Calculated properties

When rhombohedral SrGa2O3S (#148) is calculated with r2SCANh, the net moment is 0.00 μB/atom. We ran derived from diffusion Monte Carlo on cohesion (with LDA's fixed nodes) and from the RPA on formation and cohesion (on r2SCAN's orbitals) on chalcopyrite BeSiAs2 and found that its shortfall of the RPA's cohesive energy is 0.12 eV per atom.